| formula | symmetry | case | method | remark | equilibrium interstitial diffusion activation energy Q in the Hf-rich limit, measured from its lowest-energy site [eV] | equilibrium interstitial diffusion activation energy Q in the C-rich limit, measured from its lowest-energy site [eV] |
|---|---|---|---|---|---|---|
| cubic hafnium monocarbide | Fm-3m | dissolved Co, chemical potentials bounded by the elemental phases or spontaneous vacancy formation, competing compounds not considered | optB86b-vdW on r2SCAN geometries | not checked against measurements | 3.17 | 3.19 |